DFT results

Formula	Theory	Remark	Change in surface stress [N/m]
(111) diamond surface with 2/3 ML F and 1/3 ML H coverage at a strain of −1%	LDA	counted from the hydrogen-terminated face	-0.801